Within DFT-r2SCAN, orthorhombic GaAlPSb (Pmm2) is found to have a formation energy per atom of -0.36 eV per atom.

Within SevenNet-l3i5 (machine-learned potential), LiNiTe2 (R-3m) is found to have a formation energy per atom of -0.39 eV per atom.

tetragonal Li₂HgI₄ (P-42m) was studied in DFT-PBEsol, where its formation energy per atom equals -0.99 eV per atom.

Within DFT-PBEsol, tetragonal LaTi₂Si₄ (I4/mmm) is found to have a formation energy per atom of -0.60 eV per atom.

LaMgPd2Zn (I-4m2) was studied in DFT-PBEsol, where its formation energy per atom equals -0.63 eV per atom.

monoclinic LiAg₂NbSe₂S₂ (P2) was studied in DFT-PBEsol, where its formation energy per atom equals -0.65 eV per atom.

tetragonal SnGe₅ (P-4m2) was studied in DFT-HSE06, where its formation energy per atom equals 0.04 eV per atom.

orthorhombic YCuSnS₃ (Ama2) was studied in PET-OMat-S (machine-learned potential), where its formation energy per atom equals -1.07 eV per atom.

Within r2SCAN+D4, trigonal Ga₆PAs₂Sb₃ (P3m1) is found to have a formation energy per atom of -0.29 eV per atom.

Within DFT (LDA), tetragonal NbTi₃Ge₂ (I4mm) is found to have a formation energy per atom of -0.64 eV per atom.

tetragonal LaLiBi₂ (P4/nmm) was studied in DFT-r2SCAN, where its formation energy per atom equals -0.90 eV per atom.

Within TM, hexagonal TaCu (P-6m2) is found to have a formation energy per atom of 0.29 eV per atom.

tetragonal TaZnGaSi (I-4m2) was studied in DFT-HSE06, where its formation energy per atom equals -0.15 eV per atom.

Within PET-OMat-S (machine-learned potential), cubic TiAl₇ (Fm-3m) is found to have a formation energy per atom of -0.16 eV per atom.

Within optB86b-vdW, tetragonal BaNi2As2 (I4/mmm) is found to have a formation energy per atom of -0.69 eV per atom.

Within r2SCAN+D3(BJ), hexagonal TiRhGe (P6₃/mmc) is found to have a formation energy per atom of -0.81 eV per atom.